First-principles data

According to PBEsol, Cd2Hg4S5Te (space group P3) has a formation energy of -0.3 eV/atom.
At the MACE-MPA-0+D3(BJ) (machine-learned potential) level, Cd$_5$Hg$_7$S$_{12}$ (space group Pm) shows a formation energy of -0.4 eV/atom.
At the r²SCAN level, CaLaPTe (space group R3m) shows a formation energy of -1.8 eV/atom.
According to PBEsol, ScGeNbO$_6$ (space group P4$_2$nm) has a formation energy of -2.6 eV/atom.
At the TM level, BaGa2Ge2 (space group P-3m1) (remark: doubtful: it includes the strain energy of another functional's geometry) shows a formation energy of -0.4 eV/atom.
According to r²SCAN, TiNiCu$_2$ (space group P4/nmm) has a formation energy of -0.2 eV/atom.
At the SevenNet-l3i5 (machine-learned potential) level, Fe$_6$Co$_5$Ni (space group P$\bar{3}$m1) shows a formation energy of -0.1 eV/atom.
At the LAK level, TiPtIn (space group P$\bar{6}$2m) (remark: doubtful: it includes the strain energy of another functional's geometry) shows a formation energy of -0.6 eV/atom.